DFT results

Crystal & System & Method & Remark & Result \\
\hline
the reaction CH3OH* → CH3O* + H* on Mo(110) precovered with 10.7 F per nm² & 1.12 nm² cell & harmonic transition-state theory on optB88-vdW//rev-vdW-DF2 & the same calculation in rev-vdW-DF2 missed its lab check on clean surfaces' barriers; the layer has a lower arrangement that the search missed; the barrier may be too high, as the path starts above the reactants' lowest state; counts from the reactant's rearranged layer; the top may be too high, as its layer is in a higher form than the reactant's & log10 of the reverse rate coefficient in s⁻¹ per surface site at 300 °C, for unit coverages of the reacting species -3.4 \\
SiCl$_3$CH$_3$* → SiCl$_2$CH$_3$* + Cl* on the Si-terminated (10$\bar{1}$1) surface of hexagonal MoSi$_2$ & - & harmonic transition-state theory on RPBE//rev-vdW-DF2 & - & log10 of the reverse rate coefficient in s⁻¹ per surface site at 300 °C, for unit coverages of the reacting species 0.1; log10 of the probability of reaction per surface impingement from the gas at 300 °C -16.4 \\
the reaction SiH4* → SiH3* + H* on Si-terminated C54-TiSi2(111) precovered with 4.4 CH3CH(CH3)O per nm² & 1.36 nm² cell & harmonic transition-state theory on r²SCAN+rVV10//rev-vdW-DF2 & the same calculation in rev-vdW-DF2 missed its lab check on clean surfaces' barriers; the surface itself rearranges; an adsorbed state may be short-lived; the layer has a lower arrangement that the search missed; counts from the reactant's rearranged layer; the top may be too high, as its layer is in a higher form than the reactant's; the search may have missed a lower arrangement of the layer & log10 of the reverse rate coefficient in s⁻¹ per surface site at 300 °C, for unit coverages of the reacting species 7.1 \\